Computed values

Calculations on ZrNiBi (F-43m) with DFT-PBEsol yield a cell parameter a of 6.195 Å.

Calculations on zinc blende Al0.75Sc0.25N with P on 8.33% of the anion sites (stress-free, one quasi-random Al36Sc12P4N44 cell) with DFT (LDA) (remark: not checked against measurements) yield an a-axis lattice constant of 4.538 Å.

With DFT-r2SCAN, we obtain for rock salt Al0.75Sc0.25N with In on 16.7% of the cation sites (stress-free, one quasi-random Al28Sc12In8N48 cell) (remark: not checked against measurements) an a-axis lattice constant of 4.291 Å.

Calculations on indium-doped Al0.75Sc0.25N, hexagonal BN-like polymorph with planarity enforced, 4.17% cation-site doping (stress-free, one quasi-random Al34Sc12In2N48 cell) with DFT (LDA) (remark: not checked against measurements) yield an a-axis lattice constant of 3.391 Å and a unit-cell edge c of 4.242 Å.

Calculations on wurtzite-type Al0.75Sc0.25N with magnesium substituted on 4.17% and zirconium on 4.17% of the cation sites (stress-free, one quasi-random Al32Sc12Zr2Mg2N48 cell) with DFT-r2SCAN (remark: not checked against measurements) yield an a-axis lattice constant of 3.259 Å and a unit-cell edge c of 5.022 Å.

Calculations on Sr2TiO4 (Ruddlesden-Popper) ((001) film at +3% biaxial strain, space group Aea2, the ideal Ruddlesden-Popper cell's axes a ≤ b) with DFT (LDA) (remark: not checked against measurements; functionals give different space groups) yield an a-axis lattice constant of 3.949 Å, a lattice parameter b of 3.949 Å, a cell parameter along the c axis of 12.121 Å, a cell volume per formula unit of 94.53 Å^3 and an average bond angle at anions shared by neighboring octahedra of 175.7 deg.

Calculations on the rutile polymorph of TiO2 ((100) film at +0.5% biaxial strain, space group Pnnm, the ideal rutile cell's axes) with r2SCAN+rVV10 (remark: not checked against measurements) yield an a-axis lattice constant of 4.555 Å, a lattice parameter b of 4.607 Å, a cell parameter along the c axis of 2.965 Å and a cell volume per formula unit of 31.11 Å^3.

With DFT-r2SCAN, we obtain for polar orthorhombic (Pca21) HfO2 with La on 6.25% of the cation sites, Gd on 6.25% of the cation sites and compensating vacancies on 3.12% of the O sites (stress-free, one quasi-random Hf28La2Gd2O62 cell) (remark: not checked against measurements) an a-axis lattice constant of 5.260 Å, a lattice constant b of 5.104 Å and a unit-cell edge c of 5.149 Å.

With DFT-PBEsol, we obtain for wurtzite-type AlN with calcium substituted on 8.33% and silicon on 8.33% of the cation sites ((0001) film at +3% biaxial strain, one quasi-random Al40Ca4Si4N48 cell) (remark: not checked against measurements) an a-axis lattice constant of 3.243 Å and a unit-cell edge c of 4.924 Å.

Calculations on indium-doped AlN, hexagonal BN-like polymorph with planarity enforced, 33.3% cation-site doping (clamped to the wurtzite phase's (0001) plane at -1% biaxial strain, one quasi-random Al32In16N48 cell) with DFT-r2SCAN (remark: not checked against measurements) yield an a-axis lattice constant of 3.215 Å and a unit-cell edge c of 5.126 Å.

Calculations on the polar Pca2₁ phase of Hf0.5Zr0.5O2 with 6.25 cat.% Sc and F on 3.12% of anion sites (stress-free, one quasi-random Hf15Zr15Sc2O62F2 cell) with DFT (LDA) (remark: not checked against measurements) yield an a-axis lattice constant of 5.193 Å, a lattice constant b of 4.994 Å and a unit-cell edge c of 5.018 Å.

Calculations on perovskite SrTiO3 with 4 Sn for Ti in 8 formula units (one quasi-random cell, stress-free, space group Cc, pseudocubic axes a ≤ b ≤ c) with DFT-PBEsol (remark: not checked against measurements; its symmetry isn't settled) yield an a-axis lattice constant of 3.956 Å, a lattice parameter b of 3.977 Å, a cell parameter along the c axis of 3.977 Å, a cell volume per formula unit of 62.57 Å^3, an average bond angle at anions shared by neighboring octahedra of 163.3 deg and a greatest deviation of any interaxial angle from 90° of 0.3 deg.

Calculations on polar orthorhombic (Pca21) HfO2 with Si on 6.25% of the cation sites ((111) film at +2% biaxial strain, one quasi-random Hf30Si2O64 cell) with DFT-PBEsol (remark: not checked against measurements; the polar phase is strongly distorted) yield an a-axis lattice constant of 5.309 Å, a lattice constant b of 5.036 Å and a unit-cell edge c of 5.023 Å.

With DFT-PBEsol, we obtain for the polar Pca2₁ phase of Hf0.5Zr0.5O2 with 12.5 cat.% Ga and 12.5 cat.% Nb (stress-free, one quasi-random Hf12Zr12Ga4Nb4O64 cell) (remark: not checked against measurements) an a-axis lattice constant of 5.264 Å, a lattice constant b of 4.978 Å and a unit-cell edge c of 5.021 Å.

Calculations on layered hexagonal (held flat) AlN with Zn on 8.33% of the cation sites and Si on 8.33% of the cation sites (clamped to the wurtzite phase's (0001) plane at -2% biaxial strain, one quasi-random Al40Zn4Si4N48 cell) with r2SCAN+rVV10 (remark: not checked against measurements) yield an a-axis lattice constant of 3.039 Å and a unit-cell edge c of 4.647 Å.

With DFT (LDA), we obtain for wurtzite-type AlN with calcium substituted on 8.33% and zirconium on 8.33% of the cation sites ((0001) film at -2% biaxial strain, one quasi-random Al40Ca4Zr4N48 cell) (remark: not checked against measurements) an a-axis lattice constant of 3.125 Å and a unit-cell edge c of 5.089 Å.

Calculations on Sn2K (P6_3/mmc, hexagonal) with DFT-r2SCAN yield a cell parameter a of 6.426 Å and a unit-cell edge length c of 10.446 Å.

Calculations on Hf0.5Zr0.5O2 in the polar orthorhombic Pca2_1 structure with Y replacing 3.12% and Sc replacing 3.12% of the cations, charge-balanced by vacancies on 1.56% of the O sites (stress-free, one quasi-random Hf15Zr15YScO63 cell) with DFT-HSE06 (remark: not checked against measurements) yield an a-axis lattice constant of 5.257 Å, a lattice constant b of 5.056 Å and a unit-cell edge c of 5.092 Å.

With DFT-r2SCAN, we obtain for polar orthorhombic (Pca21) ZrO2 with Y on 6.25% of the cation sites and compensating vacancies on 1.56% of the O sites ((111) film at +2% biaxial strain, one quasi-random Zr30Y2O63 cell) (remark: not checked against measurements) an a-axis lattice constant of 5.336 Å, a lattice constant b of 5.131 Å and a unit-cell edge c of 5.156 Å.

Calculations on rock salt AlN with Zn on 25% of the cation sites and W on 8.33% of the cation sites (stress-free, one quasi-random Al32Zn12W4N48 cell) with DFT-PBEsol (remark: not checked against measurements) yield an a-axis lattice constant of 4.152 Å.

With DFT (LDA), we obtain for wurtzite-type AlN with calcium substituted on 16.7% and hafnium on 16.7% of the cation sites ((0001) film at -1% biaxial strain, one quasi-random Al32Ca8Hf8N48 cell) (remark: not checked against measurements) an a-axis lattice constant of 3.244 Å and a unit-cell edge c of 5.141 Å.

With r2SCAN+rVV10, we obtain for Hf-doped SrTiO3 perovskite (1 Hf replacing Ti per 4 f.u.) ((001) film at -3% biaxial strain, space group P4, pseudocubic axes a ≤ b) (remark: not checked against measurements; for one orientation of the dopants) an a-axis lattice constant of 3.827 Å, a lattice parameter b of 3.827 Å, a cell parameter along the c axis of 4.072 Å, a cell volume per formula unit of 59.64 Å^3 and an average bond angle at anions shared by neighboring octahedra of 166.8 deg.

Calculations on Hf0.5Zr0.5O2 in the polar orthorhombic Pca2_1 structure with Gd replacing 12.5% and Ge replacing 6.25% of the cations, charge-balanced by vacancies on 3.12% of the O sites (stress-free, one quasi-random Hf13Zr13Gd4Ge2O62 cell) with DFT-HSE06 (remark: not checked against measurements) yield an a-axis lattice constant of 5.258 Å, a lattice constant b of 5.110 Å and a unit-cell edge c of 5.129 Å.

With DFT (LDA), we obtain for polar orthorhombic (Pca21) HfO2 with Sn on 3.12% of the cation sites and uncompensated vacancies on 3.12% of the O sites (stress-free, one quasi-random Hf31SnO62 cell) (remark: not checked against measurements) an a-axis lattice constant of 5.187 Å, a lattice constant b of 4.970 Å and a unit-cell edge c of 5.005 Å.

Calculations on Hf-doped wurtzite Al0.75Sc0.25N with Hf on 12.5% of cation sites and charge-compensating vacancies on 4.17% of cation sites (stress-free, one quasi-random Al28Sc12Hf6N48 cell) with DFT-r2SCAN (remark: not checked against measurements) yield an a-axis lattice constant of 3.333 Å and a unit-cell edge c of 4.855 Å.

With DFT-r2SCAN, we obtain for indium-doped Al0.67Sc0.33N, hexagonal BN-like polymorph with planarity enforced, 4.17% cation-site doping (stress-free, one quasi-random Al30Sc16In2N48 cell) (remark: not checked against measurements) an a-axis lattice constant of 3.451 Å and a unit-cell edge c of 4.324 Å.

Calculations on Mg/Hf co-doped rocksalt GaN with 12.5% Mg and 12.5% Hf on the cation sites (stress-free, one quasi-random Ga36Mg6Hf6N48 cell) with DFT-r2SCAN (remark: not checked against measurements) yield an a-axis lattice constant of 4.289 Å.

Calculations on rutile TiO2 with 3 Ga for Ti and 3 Ta for Ti in 8 formula units (one quasi-random cell, stress-free, space group Imm2, the ideal rutile cell's axes a ≤ b) with DFT-PBEsol (remark: not checked against measurements; its symmetry isn't settled) yield an a-axis lattice constant of 4.641 Å, a lattice parameter b of 4.641 Å, a cell parameter along the c axis of 3.004 Å, a cell volume per formula unit of 32.35 Å^3 and a greatest deviation of any interaxial angle from 90° of 0.5 deg.

With DFT (LDA), we obtain for polar orthorhombic (Pca21) Hf0.5Zr0.5O2 with Ca on 3.12% of the cation sites and compensating vacancies on 1.56% of the O sites ((001) film at -1% biaxial strain, one quasi-random Zr16Hf15CaO63 cell) (remark: not checked against measurements) an a-axis lattice constant of 5.147 Å, a lattice constant b of 4.951 Å and a unit-cell edge c of 5.071 Å.

Calculations on polar orthorhombic (Pca21) Hf0.5Zr0.5O2 with Mg on 3.12% of the cation sites and compensating vacancies on 1.56% of the O sites ((001) film at 0% biaxial strain, one quasi-random Zr16Hf15MgO63 cell) with DFT (LDA) (remark: not checked against measurements) yield an a-axis lattice constant of 5.188 Å, a lattice constant b of 4.996 Å and a unit-cell edge c of 5.026 Å.

Calculations on rock salt ZnO with Mg on 25% of the cation sites (stress-free, one quasi-random Zn36Mg12O48 cell) with DFT-r2SCAN (remark: not checked against measurements) yield an a-axis lattice constant of 4.252 Å.

Calculations on layered hexagonal (held flat) GaN with Lu on 8.33% of the cation sites (clamped to the wurtzite phase's (0001) plane at 0% biaxial strain, one quasi-random Ga44Lu4N48 cell) with r2SCAN+rVV10 (remark: not checked against measurements) yield an a-axis lattice constant of 3.221 Å and a unit-cell edge c of 5.069 Å.